Formula  System  Theory  Remark  Result
Zn(C2H5)2F* → Zn(C2H5)2* + F* on Mo(110)  -  RPBE//rev-vdW-DF2  a bond is so stretched that an adsorbate may be little more than its pieces; the path may not begin at the reactant's pose; no saddle was found on the path  forward barrier on the proposed reaction coordinate, measured from the adsorbed reactant 0.00 eV
H loss from SiHCl* to give SiCl* and H* on the Si-terminated (10-11) facet of hexagonal-phase MoSi2  -  r²SCAN+rVV10//rev-vdW-DF2  the same calculation in rev-vdW-DF2 missed its lab check; an earlier saddle may be higher; no saddle was found on the path  forward barrier on the proposed reaction coordinate, measured from the adsorbed reactant 0.05 eV
reaction N2* → 2 N* on Sc/Si-terminated ScSi(010) (axes c < a < b)  -  RPBE//rev-vdW-DF2  an earlier saddle may be higher; no saddle was found on the path  forward barrier on the proposed reaction coordinate, measured from the adsorbed reactant 0.44 eV; peak energy of the proposed reaction pathway with respect to the gaseous reactant 0.20 eV
dissociation of adsorbed Al(CH3CH(CH2)CH3)Cl into adsorbed Al(CH3CH(CH2)CH3) and adsorbed Cl on the Al-terminated Al3Ta(110) surface  -  rev-vdW-DF2  this method missed its lab check; no saddle was found on the path; the top lies below the separated reactants or products  forward barrier on the proposed reaction coordinate, measured from the adsorbed reactant 0.37 eV
reaction Rh(CH2CHCHCH2)(Cp)* → Rh(CH2CHCHCH2)* + (Cp)* on Rh(211)  -  r²SCAN+rVV10//rev-vdW-DF2  the same calculation in rev-vdW-DF2 missed its lab check; no saddle, and the path may rise further; the slab's lower magnetic state isn't used  forward barrier on the proposed reaction coordinate, measured from the adsorbed reactant 0.12 eV; peak energy of the proposed reaction pathway with respect to the gaseous reactant -4.26 eV
the reaction BH3* → BH2* + H* on Ir(111) precovered with 7.8 F per nm²  1.03 nm² cell  r²SCAN+rVV10//rev-vdW-DF2  the same calculation in rev-vdW-DF2 missed its lab check on clean surfaces' barriers; no saddle was found on the path  forward barrier on the proposed reaction coordinate, measured from the adsorbed reactant 0.31 eV; maximum energy along the proposed path relative to the separately adsorbed products 0.13 eV
reaction Al(CH3CH(CH2)CH3)(Cp)* → Al(CH3CH(CH2)CH3)* + (Cp)* on Al-terminated θ-CuAl2(001)  -  RPBE//rev-vdW-DF2  a bond is so stretched that an adsorbate may be little more than its pieces; the path may not begin at the reactant's pose; no saddle was found on the path  forward barrier on the proposed reaction coordinate, measured from the adsorbed reactant 0.00 eV
reaction Ir(cyclo[C(CHCH3)CHCHCHCH])(cod)* → Ir(cod)* + cyclo[C(CHCH3)CHCHCHCH]* on Si-terminated IrSi(011) (axes b < a < c)  cod: 1,5-cyclooctadiene  r²SCAN+rVV10//rev-vdW-DF2  the same calculation in rev-vdW-DF2 missed its lab check; no saddle was found on the path  forward barrier on the proposed reaction coordinate, measured from the adsorbed reactant 0.35 eV
SiClI2* → SiI2* + Cl* on the Si-terminated tetragonal WSi2(112) surface  -  rev-vdW-DF2  this method missed its lab check; no saddle was found on the path  forward barrier on the proposed reaction coordinate, measured from the adsorbed reactant 0.15 eV
the reaction AlF3* → AlF2* + F* on Al/Ni-terminated NiAl(110)  -  RPBE//rev-vdW-DF2  no saddle was found on the path  forward barrier on the proposed reaction coordinate, measured from the adsorbed reactant 0.65 eV; peak energy of the proposed reaction pathway with respect to the gaseous reactant -0.56 eV
reaction Zn(C2H5)(hfac)* → Zn(hfac)* + C2H5* on Ru(0001)  hfac: hexafluoroacetylacetonate  RPBE//rev-vdW-DF2  no saddle, as the path falls straight to the products  forward barrier on the proposed reaction coordinate, measured from the adsorbed reactant 0.54 eV; peak energy of the proposed reaction pathway with respect to the gaseous reactant 0.41 eV
the reaction Ti(N(CH3)2)2(NH)Cl* → Ti(N(CH3)2)2(HCl)N* on N/Ti-terminated TiN(100)  -  optB88-vdW//rev-vdW-DF2  the same calculation in rev-vdW-DF2 missed its lab check; probably too high; no saddle, and the path may rise further; the top lies below the separated reactants or products  forward barrier on the proposed reaction coordinate, measured from the adsorbed reactant 2.53 eV